Simulation summary

[SevenNet-0 (machine-learned potential)] MnNiSn in F-43m: formation energy = -0.10 eV per atom
[PET-MAD-S 1.6 (machine-learned potential)] Na2LiWO3F3 in R3: elastic constant C44 = 28.87 GPa, highest zone-centre vibration of the computed cell = 930.1 cm⁻¹, Poisson's ratio (Hill average) = 0.279, longitudinal speed of sound in a polycrystal = 4.445 km/s, transverse speed of sound in a polycrystal = 2.462 km/s, elastic Debye temperature = 353.9 K
[r²SCAN] FeCo2Ga in P4/mmm: density of states within about 0.4 eV of the Fermi level = 0.565 states/eV per atom, spin polarisation near the Fermi level = -28.88 %, largest spin moment on one atom = 2.997 μB
[GGA-PBEsol] Hg7ZnAsTe7 in Cm, large pair separation (remark: doubtful: the reference from which the result counts may be unsound): interaction energy of the pair (negative for attraction) = 0.021 eV
[HISS] RuIr2Co in I-4m2: density of states within about 0.4 eV of the Fermi level = 0.712 states/eV per atom
[GGA-PBEsol] Mg5Au4Ge in P4/mmm: bulk modulus = 84 GPa
[HSE06+D3] boron monoselenide (BSe) in Fmm2, 2D form, 3-layer slab: mean distance to the nearest neighbour = 1.893 Å, height between the outermost atoms = 18.39 Å, mean spacing of the layers = 7.414 Å
[HSE] SrZrTeO6 in P312, neutral vacant O site (Va_O), 27-atom supercell, elemental reference states (remark: doubtful: it includes the strain energy of another functional's geometry): formation energy = 3.19 eV
[GGA-PBEsol] YbTl3, (111) film, about 8 Å thick, with In for the outermost Tl: mean distance to the nearest neighbour = 3.280 Å, height between the outermost atoms = 5.412 Å, distance from a replaced site to the nearest atom of the rest of the film = 3.309 Å
[PET-OMat-S (machine-learned potential)] BaZn2Ga6 in P4/mmm, neutral vacant Zn site (Va_Zn), 36-atom supercell, elemental reference states: formation energy = 0.72 eV
[HSE12s] Cu5Ge(100) surface in C2/m, 3.8-Å-thick slab (remark: doubtful): work function = 3.88 eV
[r2SCAN+D3(BJ)-ATM] Mg3VRh4 in P4/mmm: density of states within about 0.4 eV of the Fermi level = 0.607 states/eV per atom, spin polarisation near the Fermi level = 29.24 %, largest spin moment on one atom = 0.646 μB